Q: What does PBEsol give for a neutral magnesium monovacancy (V$_\text{Mg}$) (6-fold site) in ZnMg in P6$_3$/mmc, hexagonal (Zn-rich case, periodic cell with 36 atoms)?
A: The defect formation energy is 0.26 eV.

Q: What does PBEsol give for a neutral gallium monovacancy (V$_\text{Ga}$) in InAlGaN$_3$ in P3m1, trigonal (supercell of 24 atoms)?
A: The mean outward shift of the defect site's first shell of neighbours is 0.116 Å and the largest shift of a host atom is 0.128 Å.

Q: What does optB88-vdW give for the (001) surface of scheelite-type BaWO4 in I41/a (12.9 Å film)?
A: The electron affinity is 2.39 eV.

Q: What does r2SCAN+D3(BJ)-ATM+SOC give for a lithium atom occupying a magnesium lattice site (Li$_\text{Mg}$) (site 2 of 2) in Zn$_3$CdMg$_2$O$_6$ in Cm, monoclinic (1-in-6 replacement) (remark: doubtful: it includes the strain energy of another functional's geometry)?
A: The substitution energy is 3.55 eV.